Simulation summary

α-cristobalite SiO₂(101) with a single-silanol density of 4.9 nm⁻², band of the rock of CH3 bonded to Si (mixed with the antisymmetric Si-C stretch of CH3 bonded to Si; the 3rd highest in wavenumber of 3 such; 2 modes per cell) at the reacting site before the step O-SiMe3* + HfCl4 → O-HfCl3* + SiMe3Cl (earlier: SiMe3(NMe2) binds at O-H and loses NMe2 as HNMe2), 1.6 nm² surface cell; DFT-PBEsol (remark: such values missed their lab check in r2SCAN+rVV10; less sure, as it couples to atoms that were held); intensity-weighted band center in the harmonic approximation 641 cm-1